SiH₄ adsorbed on the Ni/Si-terminated NiSi(111) surface by r2SCAN+rVV10//rev-vdW-DF2 (remark: the same calculation in rev-vdW-DF2 missed its lab check on binding energies) => G_ads (harmonic), 10 Pa, 200 °C 0.66 eV, G_ads (harmonic), 10 Pa, 300 °C 0.84 eV, G_ads (harmonic), 10 Pa, 400 °C 1.02 eV
a-InGaZnO₄ (cooling rate 3 K/ps), O atom (bonded to 3 Ga; 3.05 Å from the defect) at an O vacancy (charge 0; the missing O was bonded to 2 In, 1 Ga and 1 Zn; nearest metals Zn at 1.5 Å, In at 1.9 Å, Ga at 2.1 Å, In at 3.0 Å and Ga at 3.6 Å) by HSE06 on r2SCAN geometries (remark: such values missed their lab check; a learned potential made the glass; includes a lasting rearrangement of the glass) => ¹⁷O quadrupole coupling constant (C_Q) 5.04 MHz
gas-phase dissociative electron attachment e⁻ + Ti(OMe)3(SMe) → Ti(OMe)2(SMe) + OCH3⁻ by PBE0-D3(BJ)//ωB97X-D3(BJ) (remark: not checked against measurements) => thermochemical threshold at 0 K 2.53 eV
pristine (100) surface of TiN, bis(ethylcyclopentadienyl)ruthenium adsorbed on a full inhibitor layer of hexanethiol (bound by HexSH → C6H13S* + ½ H2; 5.6 per nm²), less one molecule per cell,, 10 Pa gas pressure, 1.78 nm² cell by transition-state theory on r2SCAN+rVV10 (remark: not checked against measurements; with estimated vibrations) => log10(θ) at adsorption-desorption equilibrium for the intact molecule, 250 °C, reactions ignored -8.3